DFT results

GaN (gallium nitride) (P63mc), wurtzite, (10-11)[-12-10] shear, all other stress components relaxed
functional: r2SCAN meta-GGA
lowest Christoffel eigenvalue ρv² over all propagation directions at 28% shear strain: 21.8 GPa